Compound & Space group & System & Method & Remark & Result \\
\hline
Sc at the Σ5 (210)[001] symmetric tilt grain boundary in bcc Mo & - & substituting for Mo, 1.13 solute atoms per nm² & PBEsol + Landauer transport & the same calculation in r2SCAN missed its lab check on pure metals' clean boundaries; may not be converged & ΔRA relative to the clean boundary 0.011 fΩ m²; specific resistance 0.918 fΩ m²; mean reflection coefficient for electrons 53.5 %; area-normalised Landauer conductance, G/A 0.5826 ×10¹⁵ S/m² \\
hydrogen transfer from adsorbed SiHF to the Si-terminated HfSi(210) surface (b < c < a setting) to form adsorbed SiF & - & - & harmonic transition-state theory on rev-vdW-DF2 & this method missed its lab check on barriers & log10(k$_{1}$/s⁻¹), forward step, T = 200 °C 8.4; log10(k$_{1}$/s⁻¹), forward step, T = 300 °C 9.3; log10(k$_{1}$/s⁻¹), forward step, T = 400 °C 10.0; log10 of the reverse rate constant in s⁻¹ at 300 °C, per site at unit coverages 11.5 \\
Al$_{3}$Ni$_{2}$ & P-3m1, No. 164 & potassium diffusion by exchange with a vacancy, substituting for Al, as a complex with a vacant Al site & PBEsol on r2SCAN geometries & not checked against measurements; the host rearranges differently round the pair and the lone vacancy & impurity–vacancy binding energy (positive if attractive) 3.45 eV \\
Si dangling bond back-bonded to three Si atoms near the SiO$_{2}$/Si(001) interface (model 3) & - & 0.8 Å into the Si from interface 2, total charge 0, reaction: Si• + HF → Si-F + H & HISS & one path at one site in one model; the released atom ends up bonded, not free; not checked against measurements & initial-state energy, E$_{IS}$, with the lone neutral dangling bond and HF in the gas phase as the energy zero 0.00 eV; energy of the transition state with respect to the neutral dangling bond plus free HF 1.27 eV \\
zinc-blende GaAs & F-43m & As on Ga's site next to Te on As's site, charge +1, atom: Te with 3 Ga at 2.64 Å, part of the defect & r2SCAN ΔSCF & such values missed their lab check, which had only other elements; one k-point can split like atoms by about 0.3 eV & Te 3d core-level shift with respect to Te_As in the +1 charge state -0.54 eV; Te 3d initial-state CLS vs. Te_As (q = +1) -0.59 eV; core-hole screening contribution to the Te 3d binding-energy shift with respect to substitutional Te_As with charge +1 0.05 eV \\
SiCN etching by aqueous HF$_{2}$⁻ plus NH$_{4}$⁺ (cluster Si(CH$_{2}$SiH$_{3}$)(OH)$_{2}$-NHSiH$_{3}$, Si-N bond broken) & - & associative reaction path, 1 M etchant as a preformed complex, 3 added explicit waters & ωB97M-V/SMD//B3LYP-D4 & this method missed its lab check & ΔG of the reactant complex vs. separated reactants (25 °C) 14.6 kJ mol⁻¹; ΔG of TS1 for Si-F bond formation at 25 °C with respect to the separate reactants 57.6 kJ mol⁻¹; Gibbs free energy of the intermediate (adduct) relative to the separated reactants at 25 °C 7.1 kJ mol⁻¹; ΔG of TS2 vs. separated reactants (Si–N cleavage, 25 °C) 10.0 kJ mol⁻¹; Gibbs free energy change from the separated reactants to the product complex at 25 °C -22.1 kJ mol⁻¹ \\
gaseous Te(NEt2)(OH) & - & name: (diethylamido)(hydroxo)tellurium & binary-encounter-Bethe (BEB) theory on G0W0 levels//ωB97X-D3(BJ) & not checked against measurements & electron ionization (EI) cross-section peak energy 70 eV \\
ruthenium solute at the Σ3[1-10](111) symmetrical tilt grain boundary in body-centered cubic tungsten & - & lowest-energy site, one solute atom per 0.70 nm² & r²SCAN & - & shortest Ru-W distance from the solute 2.46 Å; q$_{Bader}$ of the Ru solute -1.00 e; ruthenium solute atomic volume from Voronoi analysis 15.5 Å^3 \\
a-InGaZnO$_{4}$ obtained at a quenching rate of 3 K ps⁻¹ & - & O atom (bonded to 3 Ga; 2.77 Å from the defect) at an O vacancy holding one H (charge -1; as H on metal; the missing O was bonded to 2 Ga and 2 Zn; nearest metals Ga at 1.6 Å, Zn at 1.7 Å, Zn at 2.0 Å, Ga at 2.5 Å and Zn at 3.4 Å) & r²SCAN & such values missed their lab check; a learned potential made the glass; it may ionize in a larger cell; metals trap two of the electrons, and in HSE06 such forms are almost never as stable as charge +1 & C_Q(¹⁷O) 6.19 MHz; quadrupolar asymmetry 0.20 \\
α-cristobalite SiO2(101) with 4.9 single silanols per nm² & - & Cl atom (in C2H7Cl2HfN2; bonded to Hf; accepting an H bond from O; one of 2 alike) of the adsorbed product of the step O-HfCl3* + Me2NNH2 → O-HfCl2(NHNMe2)* + HCl (earlier: HfCl4 binds at O-H and loses Cl as HCl), coverage 0.61 per nm² & HSE06 ΔSCF on r2SCAN+rVV10 geometries & not checked against measurements; the product may have lower forms & E$_{B}$(Cl 2p3/2) − E$_{B}$(Cl 2p3/2, Cl bonded to Hf in HfCl$_{4}$ gas) -1.55 eV \\
the gas-phase dissociative electron attachment e⁻ + Nb(iPr)Cl4 → NbCl4⁻ + iPr & - & - & PBE0-D3(BJ)//ωB97X-D3(BJ) & not checked against measurements & thermochemical onset at 0 K -1.20 eV \\
amorphous GaZnO_x (Ga/Zn = 1/2) & - & O atom (bonded to 1 Ga and 3 Zn; 2.55 Å from the defect) at an O vacancy holding one H (charge +1; as H on metal; the missing O was bonded to 2 Ga and 1 Zn; nearest metals Zn at 1.9 Å, Ga at 2.0 Å, Ga at 2.4 Å, Zn at 3.2 Å and Ga at 3.3 Å) & r²SCAN & such values missed their lab check; a learned potential made the glass & C_Q(¹⁷O) 3.42 MHz; quadrupolar asymmetry 0.82 \\
AlIr & Pm-3m, No. 221 & scandium substitutional on iridium & optB86b-vdW on r2SCAN geometries & not checked against measurements; may not be converged with the cell's size & solution energy of Sc relative to bulk Sc and bulk Ir 1.57 eV \\
GaN(10-10), with one NH2 on each top Ga and one H on each top N & - & surface N atom (bonded to 2 H and Ga, and to Ga of the adsorbate; donating an H bond to N; level with the adsorbate-free surface's top heavy atom) beside the adsorbed product of the step N-H* + GaMe3 → N-GaMe2* + CH4, coverage 1.01 per nm² & r2SCAN+rVV10 & the product may have lower forms & smallest bond length d(N–H) 1.02 Å; longest N–H bond length 1.04 Å; d_N-Ga 1.93 Å; bond length between surface N and adsorbate Ga 2.03 Å; H···N distance of the donated hydrogen bond 1.97 Å \\
rock-salt magnesium oxide & - & sulfur substitutional on oxygen, charge +1, spin 1/2, about D2h symmetry, nucleus: Mg with 6 O at 2.07 to 2.18 Å, 4.73 Å from the atom with the most spin, mean of 4 alike & HSE & the isotropic part lacks core polarization & ²⁵Mg Fermi contact term a$_{iso}$ 0.72 MHz; anisotropic ²⁵Mg hyperfine coupling constant b (A∥ = a + 2b) -0.14 MHz \\
the reaction HCN* → CN* + H* on Al/Ru-terminated RuAl(110) & - & - & optB88-vdW//rev-vdW-DF2 & the same calculation in rev-vdW-DF2 missed its lab check & energy barrier for the surface reaction from the adsorbed initial state 1.01 eV; transition-state level on the energy profile, with the gas-phase reactant as zero -1.15 eV \\
amorphous GaZnO_x (Ga/Zn = 1/1) & - & Ga atom (bonded to 4 O; 1.83 Å from the defect) at an O vacancy (charge +2; the missing O was bonded to 3 Ga; nearest metals Ga at 1.8 Å, Ga at 2.2 Å, Ga at 2.5 Å, Zn at 2.9 Å and Zn at 3.8 Å) & r²SCAN & such values missed their lab check; a learned potential made the glass; includes a lasting rearrangement of the glass & C_Q(⁷¹Ga) -15.0 MHz; quadrupolar asymmetry 0.89 \\
amorphous In-Ga-Zn oxide (In:Ga:Zn = 2:1:3) & - & O atom (bonded to 1 In, 1 Ga and 1 Zn; 3.80 Å from the defect) at an O vacancy with one H 2.6 Å away (charge -1; as H on metal; the missing O was bonded to 3 In and 1 Zn; the metals nearest to the vacant site are In at 1.8 Å, Zn at 2.3 Å, In at 2.3 Å, In at 2.6 Å and Zn at 2.8 Å) & HSE06 on r2SCAN geometries & such values missed their lab check; a learned potential made the glass; it may ionize in a larger cell; metals trap two of the electrons, and in HSE06 such forms are almost never as stable as charge +1 & C_Q(¹⁷O) -5.86 MHz \\
initially unpassivated rhodium (100) surface with iodine adsorbed to an areal density of 13.9 atoms/nm² & - & reaction HI(g) → I(surface) + 1/2 H2(g), 1.15 nm² supercell & rev-vdW-DF2//r2SCAN+rVV10 & r2SCAN+rVV10 missed its lab check; a rebuilt layer, which a real surface needn't reach; r2SCAN+rVV10's magnetism here may be an artefact & mean reaction energy between zero coverage and this coverage -1.25 eV \\
exit-channel complex of the gas-phase GaH$_{2}$(C$_{2}$H$_{5}$) + AlH$_{3}$ → GaH$_{3}$ + AlH$_{2}$(C$_{2}$H$_{5}$) ligand exchange & - & calculated as a singlet & ωB97M-V//ωB97X-D3(BJ) & not checked against measurements & enthalpy at 298 K with respect to the infinitely separated reactants -132.5 kJ mol⁻¹ \\
rhodium aluminide & Pm-3m, No. 221 & bromine trapped by the aluminum vacancy, bromine with 8 Rh and 6 Al in its coordination shell & RPBE on rescaled r2SCAN geometries & not checked against measurements; the small cell strains the interstitial, raising its energy & binding energy E$_{b}$ between the vacancy and the Br interstitial (zero-point vibrations omitted, positive if binding is favourable) 5.33 eV; energy released when the vacancy captures an interstitial Br atom (positive if exothermic, with r²SCAN zero-point correction) 5.35 eV \\
gaseous HfC20H40O5 in the saturated vapor over solid Hf2(thd)2(OiPr)6 & - & molecular crystal, space group P-1, 1 formula unit per primitive cell, an ordered model of a disordered crystal & PBE0-D4//rev-vdW-DF2 & the same calculation in rev-vdW-DF2 missed its lab check on differences between like compounds; melting and decomposition are ignored; this method overstates metal-organics' vapor pressures, on average over tenfold; a very soft mode may overstate the entropy and pressure & mole fraction in the saturated vapor at a total pressure of 1 Torr 0.079 \\
H/AlN(0001), with the reaction site excluded from the H coverage & - & reaction NH3(g) + C2H5* → NH2* + C2H6(g) (exchange with a surface group; the molecule's H atom bonds to the surface group's C atom, and the rest of the molecule stays on the surface) at a surface Al atom, 75% H coverage of the top-layer atoms, H bonded to a neighbouring Al, lateral cell area 1.00 nm² & RPBE//r2SCAN+rVV10 & not checked against measurements; a higher saddle may lie on the way; the barrier may be largely the molecule's release from another site & activation barrier from the adsorbed state 1.21 eV; E$_{TS}$ relative to separated reactants -0.58 eV; E$_{a}$,rev (from adsorbed products) 1.02 eV \\
GaAs(110) surface without adsorbates & - & reaction Ga(CH3)3(g) → Ga(CH3)2* + CH3* (dissociative adsorption; Ga(CH3)2 goes to the Sb atom and CH3 to the Ga atom) at two bonded surface atoms (bare Ga and bare Sb), 1.35 nm² supercell & r2SCAN+rVV10 & this method missed its lab check on barriers & activation barrier from the adsorbed state 0.22 eV; E$_{TS}$ relative to separated reactants -0.65 eV; reverse activation barrier E$_{a}$(rev) 0.55 eV; overall energy barrier (largest rise from any state to a later one) 0.22 eV \\